Computed values

W2SnTe2S2Se2, sheet
functional: r²SCAN
⟨d$_{NN}$⟩: 2.532 angstrom
vertical distance between the top and bottom atoms: 4.007 angstrom
a: 3.385 angstrom
unit cell dimension b: 19.39 angstrom
average distance from S to its 3 nearest neighbors: 2.478 angstrom
average distance from Te to its 3 nearest neighbors: 2.936 angstrom